Simulation summary

Calculations on Ce2N2Se (space group P-3m1, trigonal) with r²SCAN shifted to the HSE06 gap yield a real part of the refractive index at 589 nm with the electric field perpendicular to c of 4.29 and a refractive index for 589 nm light polarised parallel to the c-axis of 4.37.

Calculations on UOIBr2 (space group C2/m) with r²SCAN+rVV10 shifted to the HSE06 gap yield a refractive index n for 589 nm light polarised at 35° to the c axis of 2.36, a principal refractive index at 589 nm (12° from b) of 2.52 and a n_a(589 nm) of 3.11.

With r²SCAN shifted to the HSE06 gap, we obtain for Ti4Nd2Ba6O17 (space group P63/mmc, hexagonal) a real part of the refractive index at 589 nm with the electric field perpendicular to c of 2.01 and a refractive index for 589 nm light polarised parallel to the c-axis of 2.06.

Calculations on OsCl3F (space group Pmma, orthorhombic) with r²SCAN+rVV10 shifted to the HSE06 gap yield a n_a(589 nm) of 2.20, a b-axis refractive index at 589 nm of 2.48 and a refractive index for 589 nm light polarised parallel to the c-axis of 2.43.

With r²SCAN+rVV10 shifted to the HSE06 gap, we obtain for NH4CsI2 (space group I41/amd, tetragonal) a real part of the refractive index at 589 nm with the electric field perpendicular to c of 1.76 and a refractive index for 589 nm light polarised parallel to the c-axis of 1.74.

Calculations on C13H12N4O (space group P21) with r²SCAN+rVV10 shifted to the HSE06 gap yield a refractive index at 589 nm in a direction 24° from the a axis of 1.68, a b-axis refractive index at 589 nm of 1.86 and a refractive index n for 589 nm light polarised at 27° to the c axis of 1.89.

With r²SCAN shifted to the HSE06 gap, we obtain for AlLaSe2 (space group Pm, monoclinic) a b-axis refractive index at 589 nm of 4.06, a n_a(589 nm) of 4.42 and a refractive index at 589 nm normal to the ab plane of 4.54.

With r²SCAN shifted to the HSE06 gap, we obtain for Cu2YO4 (space group I41/a, tetragonal) a real part of the refractive index at 589 nm with the electric field perpendicular to c of 3.33 and a refractive index for 589 nm light polarised parallel to the c-axis of 3.96.

Calculations on SrNpN3 (space group C2/m) with r²SCAN shifted to the HSE06 gap yield a refractive index at 589 nm in a direction 12° from the a axis of 3.18, a refractive index n for 589 nm light polarised at 22° to the c axis of 3.38 and a b-axis refractive index at 589 nm of 3.42.

With r²SCAN+rVV10 shifted to the HSE06 gap, we obtain for NpSrBr6 (space group C2/m, monoclinic) a b-axis refractive index at 589 nm of 1.89, a refractive index n for 589 nm light polarised at 29° to the c axis of 1.91 and a refractive index at 589 nm in a direction 45° from the a axis of 1.92.

With r²SCAN+U+rVV10 shifted to the HSE06 gap, we obtain for Mg2CrI6 (space group C2/m) a refractive index n for 589 nm light polarised at 19° to the c axis of 2.05, a refractive index at 589 nm in a direction 21° from the a axis of 2.15 and a b-axis refractive index at 589 nm of 2.17.

With r²SCAN+rVV10 shifted to the HSE06 gap, we obtain for PrTeI (space group Pmmn, orthorhombic) a n_a(589 nm) of 2.70, a b-axis refractive index at 589 nm of 2.89 and a refractive index for 589 nm light polarised parallel to the c-axis of 2.81.

Calculations on GdC6N9 (space group Cmcm, orthorhombic) with r²SCAN shifted to the HSE06 gap yield a n_a(589 nm) of 2.24, a b-axis refractive index at 589 nm of 1.59 and a refractive index for 589 nm light polarised parallel to the c-axis of 1.63.

With r²SCAN+rVV10 shifted to the HSE06 gap, we obtain for InErPbCl6 (space group P-31c, trigonal) a real part of the refractive index at 589 nm with the electric field perpendicular to c of 1.98 and a refractive index for 589 nm light polarised parallel to the c-axis of 1.93.

With r²SCAN shifted to the HSE06 gap, we obtain for Mo2BiKO8 (space group P-3m1, trigonal) a real part of the refractive index at 589 nm with the electric field perpendicular to c of 1.98 and a refractive index for 589 nm light polarised parallel to the c-axis of 1.99.

Calculations on Al5FrS8 (space group C2/m, monoclinic) with r²SCAN shifted to the HSE06 gap yield a refractive index at 589 nm in a direction 16° from the a axis of 2.46, a b-axis refractive index at 589 nm of 2.50 and a refractive index n for 589 nm light polarised at 31° to the c axis of 2.51.